Calculated properties

interstitial O near the monoclinic HfO$_2$(001)/amorphous SiO$_2$ interface, 2.2 Å into the monoclinic HfO2 from interface 1, bonded to 2 Hf + 1 O at charge +2, bonded to 2 Hf + 1 Si at charge -2
functional: DFT (r2SCAN)
remark: one site in one model; not converged with the cell's size; its depth differs with its charge; the same calculation in HSE06 missed its lab check
ε(+2/+1) − E$_{VBM}$ (monoclinic HfO$_2$): 0.40 eV